Computed values

[r²SCAN+rVV10] clean Cu(111) surface, Al atom (bonded to 3 C, and to 3 Cu of the surface) of intact adsorbed AlEt3, adsorption density 1.14 nm⁻²: minimum Al–C bond length = 2.00 Å, maximum Al–C bond length = 2.18 Å, shortest adsorbate–surface Al–Cu distance = 2.53 Å, longest Al–Cu(surf) bond length = 2.59 Å, height above the topmost non-hydrogen atom of the adsorbate-free surface = 2.2 Å
[rev-vdW-DF2] Ge in place of one Si atom 3.0 Å below the Si-terminated NiSi2(111) surface (remark: this method missed its lab check on pure metals): reaction energy ΔE for host + Ge(s) → Ge-substituted host + Si(s) = 0.45 eV, ΔE_seg (this site minus the equivalent site at 4.6 Å depth) = 0.02 eV
[PBE0-D3(BJ)/SMD//B3LYP-D4] aqueous Si–O scission in a Si(OSiH₃)₂(OH)-OSiH₃ cluster used to model SiO₂ (H2O as the attacking species, H₂PO₄⁻ as the assisting anion), associative pathway, 3 additional explicit waters, etchant concentration 1 mol/L (remark: this method missed its lab check; the change with temperature is unreliable): log10 of the reaction rate per bond in 1/s from the Eyring equation at 80 °C with 1 M etchant = 1.9, log10 of the reaction rate per bond in 1/s from the Eyring equation at 160 °C with 1 M etchant = 2.0
[B2GP-PLYP-D3(BJ)//ωB97X-D3(BJ)] Cl⁺ fragment ion production via e⁻ + CoF₂Cl → CoF₂ + Cl⁺ + 2e⁻ in the gas phase (remark: not checked against measurements): 0 K thermochemical threshold energy = 14.60 eV
[r²SCAN+rVV10] TiO₂:Al (rutile, 2 Al_Ti + 1 V_O in 16 f.u.), lowest arrangement found, (110) film strained 50% of the way to the lattice of MoO2, space group Cm (remark: not checked against measurements; the rutile cell can't hold a distortion that may lower it; for one orientation of the dopants): VBM O fraction = 0.96, Ti weight at the conduction band minimum (CBM) = 0.95, O weight at the conduction band minimum (CBM) = 0.05
[PBE0-D3(BJ)] gaseous CoCp(CO)(thf), thf: tetrahydrofuran (remark: a ground state's spin is unsure): shortest Co-C bond length (center to ligand) = 1.780 Å, upper end of the range of central Co to ligand C distances = 2.260 Å, Co-O bond distance, center to ligand = 2.180 Å, IAO charge on the central Co = 0.87 e, central-atom Co charge from Bader charge analysis = 0.80 e
[harmonic transition-state theory on optB88-vdW//rev-vdW-DF2] loss of one H atom from adsorbed CH₃NC(CH₃)O to the Ni(111) surface, leaving CH₃C(O)NCH₂* and H* (remark: the same calculation in rev-vdW-DF2 missed its lab check on barriers): log10(k_1/s⁻¹), forward step, T = 200 °C = 5.2, log10(k_1/s⁻¹), forward step, T = 300 °C = 6.4, log10(k_1/s⁻¹), forward step, T = 400 °C = 7.3, log10 of the site-normalized backward rate constant in s⁻¹ at unit coverages, 300 °C = 6.8
[rev-vdW-DF2] an adlayer of OH on Mo/Si-terminated tetragonal MoSi2(110), 1.25 nm² cell (remark: not checked against measurements): average formation energy per adsorbate at a coverage of 0.8 nm⁻², relative to gas-phase H₂O and H₂ = -0.86 eV, average formation energy per adsorbate at a coverage of 2.4 nm⁻², relative to gas-phase H₂O and H₂ = -0.76 eV, average formation energy per adsorbate at a coverage of 5.6 nm⁻², relative to gas-phase H₂O and H₂ = -0.78 eV